First-principles data

Task: estimate the HSE06, with the vacuum from r2SCAN+rVV10 result for a (001) slab of TlBi2B5O12 (Pnma).
Answer: electron affinity by HSE06 at the most stable face 4.83 eV

Q: What does r2SCANh give for Sr16Ti6IrNbO32 (P-1)?
A: The energy of formation is -3.2 eV per atom.

Task: estimate the r2SCAN meta-GGA result for Mg3SbN (Pm-3m).
Answer: net moment 0.0 μB per atom

Q: What does r2SCAN meta-GGA give for Ca4SnSe2S3 (R-3m)?
A: The volume is 25 Å³ per atom.